Computed values

Q: What does DFT-HSE06 give for orthorhombic Ti$_{2}$ErNaO$_{6}$ [Pmn2$_{1}$, orthorhombic] (remark: 4f levels left out)?
A: The computed band gap is 4.09 eV.

Task: estimate the DFT-r2SCAN result for tetragonal Ag$_{2}$Cu$_{3}$ [P4/nmm, tetragonal].
Answer: modulus of rigidity (G) 33 GPa and E 91 GPa

Task: estimate the r2SCAN+U result for orthorhombic VMnLiO$_{4}$ (010) [Cmcm, orthorhombic].
Answer: E$_{ads}$(H$_{2}$O) on a metal or metalloid ion -1.06 eV, E$_{ads}$(NH$_{3}$) on a metal or metalloid ion -1.07 eV and ΔΔE_ads(H$_{2}$O − NH$_{3}$) at a metal/metalloid ion site 0.01 eV

Task: estimate the DFT-r2SCAN result for triclinic Pd$_{2}$Ni$_{13}$ (21$\bar{3}$) [P$\bar{1}$, triclinic].
Answer: meta-GGA (r2SCAN) adsorption energy for *H -0.58 eV